monoclinic HfO2 [P21/c], interstitial Ti, net spin 0 μB at charge +4 and 1 μB at charge +3 by DD-r²SCAN (remark: the host also self-traps holes; such values missed their lab check) → full width at half maximum of the emission band at 0 K for hole capture at charge +3 0.51 eV